Calculated properties

According to r2SCAN+rVV10, the band of the Hf-O stretch of OH bonded to Hf (mixed with the motion of the slab's own bonds; the highest in wavenumber of 3 such; one mode per cell) at the reacting site before the step Hf-O-H* + HfCl4 → Hf-O-HfCl3* + HCl (earlier: HfCl4 binds at O-H and loses Cl as HCl, then H2O replaces the grafted group's Cl with OH, releasing HCl (three times)) on hydroxylated (101) face of α-cristobalite SiO₂ with 4.9 OH nm⁻² present as single silanols (1.6 nm² cell) (remark: such values missed their lab check in r2SCAN+rVV10; less sure, as it couples to atoms that were held) has a harmonic normal-mode frequency of 701 cm⁻¹ and a harmonic wavenumber with deuterium substituted for hydrogen of 682 cm⁻¹.
According to DFT-r2SCAN, the S_Si-Oᵢ associate in diamond cubic Si (charge +1, C1 symmetry, local vibrational mode: the highest of 2, an asymmetric Si-O-Si stretch) has a mode frequency (harmonic) of 1102 cm⁻¹, a harmonic frequency calculated in the 64-atom host supercell with one k-point of 1114 cm⁻¹ and a harmonic wavenumber after ¹⁶O → ¹⁸O isotopic substitution of the defect's oxygen of 1053 cm⁻¹.